We ran r2SCAN+rVV10 shifted to the HSE06 gap on monoclinic Bi3S4Cl (C2/m, No. 12) and found that its index of refraction at 31° to the a-axis for a wavelength of 589 nm is 4.06, its n (λ = 589 nm, E at 54° to c) is 4.12 and its refractive index nb at 589 nm is 4.74. When ilmenite-type ZnSiO3 (R-3, No. 148) is calculated with r2SCAN shifted to the HSE06 gap, the index of refraction at 589 nm for light polarized perpendicular to the c-axis is 1.82 and the refractive index along the c axis at 589 nm is 1.85. Experimentally, ZnSiO3 (amorphous) has a refractive index of 1.65 (at 589 nm). We ran r2SCAN+rVV10 shifted to the HSE06 gap on AlPS4 (P-1) and found that its n (λ = 589 nm, E at 43° to c) is 2.21, its refractive index at 589 nm for light polarized at 47° to b is 2.35 and its index of refraction at 5° to the a-axis for a wavelength of 589 nm is 2.56. We ran r2SCAN+rVV10 shifted to the HSE06 gap on tetragonal RbNa2PSe4 (P-42_1c, No. 114) and found that its index of refraction at 589 nm for light polarized perpendicular to the c-axis is 2.27 and its refractive index along the c axis at 589 nm is 2.22.